| formula | symmetry | theory | energy of mixing from Ge4SeTe3 and Ge4SeS3 in the Pm structure [meV/atom] |
|---|---|---|---|
| Ge4SeTeS2 | Pm | PBEsol | 28.74 |